First-principles data

Calculations on substitutional tantalum on the molybdenum site paired with hydrogen in an interstitial position in 2H-MoS₂ (2H polytype, at the measured lattice, charge 0, atom: S with 2 Mo at 2.42 Å and 1 Ta at 2.43 Å, 2.4 Å from the defect) with DFT-r2SCAN yield a ground-state partial charge on sulfur from Bader analysis of -0.71 e and a S Bader charge variation ΔQ with respect to the perfect lattice of -0.09 e.